DFT results

KRuO₃ (space group Pm-3m) by WC -> calculated band gap 0.0 eV
CuCoSn₄ (space group I422) by WC -> calculated band gap 0.0 eV